Simulation summary

When the B-C pair (interstitial B and interstitial C) in ruthenium (space group P6_3/mmc) (supercell of 96 sites, d(B–C) = 1.78 Å, 3 host neighbors in common, CN(B–Ru) = 6, CN(C–Ru) = 6) is calculated with DFT (r2SCAN), the change in the relaxation volume on pairing is -0.8 Å³, the largest displacement of a host atom is 0.26 Å, the Bader charge of B is 0.16 e, the shortest B-Ru distance is 2.04 Å, the Bader charge of C is -0.93 e and the shortest C-Ru distance is 2.02 Å.